| Crystal | Symmetry | System | Functional | Remark | Result |
|---|---|---|---|---|---|
| TaN | P-6m2 | cleavage through a sheet of B on N sites in the (10-10) plane, WC-type structure, 2.95 B per nm² or 1 per 4 primitive cells of the plane, neutral cell, cut between atomic planes 1.70 Å apart, with N outermost on one side and Ta on the other, with B on the relaxed surface after cleaving | DFT (r2SCAN) | r2SCAN probably overstates the clean faces' magnetism; the clean faces are a reconstruction, which may need heat to form | work function (of the face with B, on the side cut with Ta outermost) 4.4 eV |
| cubic titanium mononitride | Fm-3m, no. 225 | (111) surface plane, 17.1 Å thick slab, stepped cut, 5.98 × 5.98 Å surface cell, γ = 60° | DFT (r2SCAN) | r2SCAN probably overstates the clean faces' magnetism | work function (the higher of its 2 distinct values) 5.4 eV |
| hexagonal titanium | P63/mmc, no. 194 | triangular titanium adatom island (6 atoms) on the (0001)-oriented surface, one monolayer in height, in registry with no stacking fault, not reconstructed, 6×6 periodic cell, perimeter of type A steps (square microfacets) | DFT-PBEsol | - | work function 4.0 eV |